DFT results

DFT (r2SCAN) run on GaNbO4 (C2/m) finished: formation energy per atom = -2.57 eV atom⁻¹
r2SCANh run on Ag15Al8RhB8Se32 (#81) finished: calculated band gap with SOC = 1.53 eV, crystal density = 5.47 g/cm^3, energy relative to competing phases = 71 meV per atom
DFT (r2SCAN) run on Ac2SiSe (#141) finished: total magnetic moment per atom = 0.00 μ_B/atom
DFT (r2SCAN) run on Zr5Pd4CuSn5 (#44) finished: crystal density = 8.06 g/cm^3, energy relative to competing phases = 23 meV per atom, cohesive energy Ec = 5.09 eV atom⁻¹, density of states at the Fermi level = 0.18 per eV per atom
DFT (r2SCAN) run on TiFePt2 (#59) finished: bulk modulus = 212 GPa
hybrid DFT (HSE06) run on Lu2Ti6O15 (#65) finished: total magnetic moment per atom = 0.00 μ_B/atom
hybrid DFT (HSE06) run on HgGaS2Cl (#82) finished: calculated energy band gap = 2.49 eV
DFT (r2SCAN) run on GdIn7Se19S (P21), (10-1) surface finished: specific surface energy = 0.06 J/m2
DFT (r2SCAN) run on Nd3Y4Pt3 (#186) finished: V/N = 28.1 Å3/atom
DFT (r2SCAN) run on Ti3Mo3Re (#62) finished: total magnetic moment per atom = 0.00 μ_B/atom
DFT (r2SCAN) run on Mg15ZnS16 (P-42m) finished: shear modulus G = 22 GPa, tensile modulus = 58 GPa
r2SCAN+rVV10 run on Mg3CdS4 (#65) finished: formation energy per atom = -1.44 eV atom⁻¹
DFT (r2SCAN) run on Rb6Li2Cu4Te3S3 (#38) finished: crystal density = 3.33 g/cm^3, energy relative to competing phases = 98 meV per atom, cohesive energy Ec = 3.04 eV atom⁻¹
DFT (r2SCAN) run on WAl4 (#8) finished: shear modulus G = 84 GPa, tensile modulus = 207 GPa
DFT (r2SCAN) run on Zr2W7Cu3 (P4/mmm) finished: shear modulus G = 94 GPa, tensile modulus = 246 GPa
DFT (r2SCAN) run on TbY2Ni6B6C3 (#139) finished: crystal density = 6.78 g/cm^3, energy relative to competing phases = 0 meV per atom, density of states at the Fermi level = 0.53 per eV per atom
DFT (r2SCAN) run on ZrIr (Cmcm), (010) surface finished: work function = 3.96 eV
r2SCAN+U+rVV10 run on Fe2Si4O11 (P-1) finished: crystal density = 2.86 g/cm^3, energy relative to competing phases = 84 meV per atom
DFT (r2SCAN) run on Pd3Bi2S2 (#199) finished: crystal density = 9.02 g/cm^3, energy relative to competing phases = -2 meV per atom, cohesive energy Ec = 3.64 eV atom⁻¹, density of states at the Fermi level = 0.22 per eV per atom
PET-MAD, on structures that it relaxed and DFT didn't run on ScNiGe3 (#65), (131) slab (remark: on (131), next to Ni and Sc) finished: dissociative adsorption energy of H2S with fragments on neighboring sites, relaxed and evaluated with a machine-learned potential = -1.59 eV
DFT-PBEsol run on Hf2Bi (P63/mmc) finished: V/N = 23.3 Å3/atom
r2SCAN0 run on RbBa3TaO6 (#167) finished: V/N = 17.7 Å3/atom
r2SCAN+rVV10 run on Ba4AgGa5Se12 (#81) finished: V/N = 27.8 Å3/atom
r2SCAN+rVV10 run on AgInHfS4 (#91) finished: formation energy per atom = -1.09 eV atom⁻¹